CuAg7Cd4 (P-3m1) was studied in DFT-r2SCAN (remark: doubtful: it includes the strain energy of another functional's geometry), where its ΔE_mix vs. P63/mmc Cu2Cd and P63/mmc Ag2Cd equals 5.500 meV atom⁻¹.